With PBE, we obtain for Pd2Fe3 in I4/mmm a volume of 13.4 Å³ per atom.